Simulation summary

CuZnGaS$_3$ (Cm) by hybrid DFT (HSE06) → density 4.220 g/cm³, mean distance to the nearest neighbour 2.286 Å, lattice constant a 6.590 Å, lattice constant b 11.38 Å, lattice constant c 6.585 Å, β of the conventional cell 109.9 °
(11$\bar{2}$0)-oriented KTiS$_2$ surface (R3m), thickness t = 3.5 Å by DFT (LDA) → work function 3.2 eV
(100)-oriented U$_2$Pt$_2$In surface (P4$_2$/mnm), thickness t = 14.8 Å by GAM (remark: doubtful) → work function 3.3 eV
W$_7$MoN$_8$ (P2) by optB88-vdW → density of states within about 0.4 eV of the Fermi level 0.522 states/eV per atom
AgIn$_5$, film with its surfaces parallel to the (110) planes, roughly 9 angstroms thick by DFT (r2SCAN) (remark: doubtful) → density of states within about 0.2 eV of the Fermi level 0.407 states/eV per atom
Al2PAs (Pca21), (100) surface, 3.4 Å film by hybrid DFT (HSE06) → surface energy 0.5 J/m2
CrAlF$_6$ (P$\bar{3}$1c), neutral Cr vacancy defect (Vac$_{Cr}$), supercell of 48 atoms by DFT (r2SCAN) → mean outward shift of the defect site's first shell of neighbours 0.189 Å, largest shift of a host atom 0.240 Å
(100)-oriented Pd$_4$Au$_2$Cu$_5$ surface (C2/m), thickness t = 12.8 Å by r²SCAN+SOC (remark: doubtful) → density of states within about 0.2 eV of the Fermi level 0.359 states/eV per atom